Computed values

Compound  Symmetry  System  Theory  Result
cubic Cs3KAu4  Pm-3m  -  r²SCAN-L  energy of formation -0.4 eV per atom
Mg3Zn3S2Se4  Cm  +2% uniaxial strain along [010], other dimensions held  HSE06  calculated band gap 3.0 eV